Within r2SCAN, SrNBr (C2/m, monoclinic) is found to have a total magnetic moment per atom of 0.07 μB per atom.
PbCO3 (P213, cubic) was studied in r2SCAN, where its ΔEf equals -1.44 eV/atom. When PbCO3 (cerussite, Pnma) is measured, the formation enthalpy is -700 kJ/mol, or -1.451 eV/atom (298 K).
Within r2SCAN, BaMnBeAs2 (I-4m2, tetragonal) is found to have a ΔEf of -0.83 eV/atom.
SrSbO2I (Cmcm, orthorhombic) was studied in HSE06, where its calculated lowest direct bandgap equals 3.87 eV, its calculated density equals 5.47 g/cm^3 and its energy above the lowest-energy combination of other phases equals -42 meV atom⁻¹.